| compound | symmetry | functional | remark | alloy formation enthalpy from the Pnma parent compounds GdScO<sub>3</sub> and GdLuO<sub>3</sub> [meV atom⁻¹] |
|---|---|---|---|---|
| ScLuGd<sub>2</sub>O<sub>6</sub> | P2<sub>1</sub>/c | RPBE+U | doubtful: it includes the strain energy of another functional's geometry | 4.202 |